r²SCAN on HSE06 geometries gives Hf on Al's site next to O on N's site in wurtzite AlN (P63mc) (charge -1, spin 1/2, about Cs symmetry, nucleus: Hf with 1 O at 2.08 Å and 4 N at 2.09 to 2.84 Å, part of the defect and with the most spin) a net spin within the atom's Voronoi cell of 0.402 electrons.